DFT results

Calculations on F on O's site next to a vacancy of O in HfZrO4 (space group Pc) (polar orthorhombic phase, Hf and Zr in alternate (001) planes, charge 0, spin 1/2, on the O site with 2 Hf and 1 Zr at a mean 2.11 Å and the O site with 2 Hf and 2 Zr at a mean 2.19 Å, about C1 symmetry, nucleus: Zr with 6 O at 2.05 to 2.27 Å, 3.53 Å from the atom with the most spin) with HSE06 (remark: hardly checked against measurements for such a metal; much of the isotropic part may be the PAW potential's error; the isotropic part is numerically unsure by about 3 MHz; the orbital term is left out, and may be large; the isotropic part lacks core polarization) yield a ⁹¹Zr isotropic hyperfine coupling constant of -17.5 MHz.

Calculations on the C_O–V_O complex in monoclinic ZrO2 (space group P2_1/c, monoclinic) (charge +1, spin 1/2, on the O site with 4 Zr at a mean 2.21 Å and the O site with 3 Zr at a mean 2.09 Å, about C1 symmetry, nucleus: Zr with 6 O at 2.06 to 2.32 Å and 1 C at 2.39 Å, 2.39 Å from the atom with the most spin) with DD-PBE0 on HSE06 geometries (remark: this charge is never the stable one; the isotropic part is numerically unsure by about 3 MHz; the isotropic part lacks core polarization) yield a ⁹¹Zr isotropic hyperfine coupling constant of -17.5 MHz.